First-principles data

The reaction Ge2H6(g) + H* → GeH3* + GeH4(g) (exchange with a surface group; the molecule's Ge atom gives one of its own H atoms to the leaving group, and takes the surface's) at a surface Si atom on H-covered Si(110) (1.25 nm² cell) was studied in transition-state theory on ωB97M-V//r²SCAN+rVV10 (remark: not checked against measurements; a lower path may exist), where its log10 of the number of barrier crossings per second per free site from the gas at 1 Torr, 400 °C equals -7.1, its log10 of the number of barrier crossings per second per free site from the gas at 1 Torr, 600 °C equals -4.6, its log10 of the number of barrier crossings per second per free site from the gas at 1 Torr, 800 °C equals -3.1, its log10 of the number of barrier crossings per second per free site from the gas at 1 Torr, 1000 °C equals -1.9, its log10(k/s⁻¹) from the adsorbed state at 400 °C equals 1.2 and its log10(k/s⁻¹) from the adsorbed state at 600 °C equals 4.0.

The reaction O-H* + MoCl5 → O-MoCl4* + HCl (first ligand exchange) on OH-terminated α-cristobalite SiO2(101), 4.9 single SiOH/nm² (1.63 nm² simulation cell) was studied in transition-state theory on HSE06-D3(BJ)//r²SCAN+rVV10 with a CCSD(T) cluster correction (remark: r2SCAN+rVV10 missed its lab check on barriers), where its log10 of the number of barrier crossings per second per free site from the gas at 1 Torr, 200 °C equals 3.8, its log10 of the number of barrier crossings per second per free site from the gas at 1 Torr, 300 °C equals 2.9, its log10 of the number of barrier crossings per second per free site from the gas at 1 Torr, 400 °C equals 2.4, its log10(k/s⁻¹) from the adsorbed state at 100 °C equals 4.9, its log10(k/s⁻¹) from the adsorbed state at 200 °C equals 6.4 and its log10(k/s⁻¹) from the adsorbed state at 300 °C equals 7.3.